Simulation summary

With DFT-r2SCAN, we obtain for CaCe$_{3}$P$_{4}$ (Cmmm) an imaginary dielectric function ε$_{2}$ (interband only) at 0.5 eV of 2.9, an imaginary dielectric function ε$_{2}$ (interband only) at 0.75 eV of 2.6, an imaginary dielectric function ε$_{2}$ (interband only) at 1 eV of 6.2, an imaginary dielectric function ε$_{2}$ (interband only) at 1.25 eV of 8.0, an imaginary dielectric function ε$_{2}$ (interband only) at 1.5 eV of 8.3 and an imaginary dielectric function ε$_{2}$ (interband only) at 2 eV of 13.

With DFT-r2SCAN, we obtain for Sc3ZrZn2 (P4/mmm) an imaginary dielectric function ε$_{2}$ (interband only) at 0.5 eV of 58, an imaginary dielectric function ε$_{2}$ (interband only) at 0.75 eV of 31, an imaginary dielectric function ε$_{2}$ (interband only) at 1 eV of 25, an imaginary dielectric function ε$_{2}$ (interband only) at 1.25 eV of 20, an imaginary dielectric function ε$_{2}$ (interband only) at 1.5 eV of 17 and an imaginary dielectric function ε$_{2}$ (interband only) at 2 eV of 17.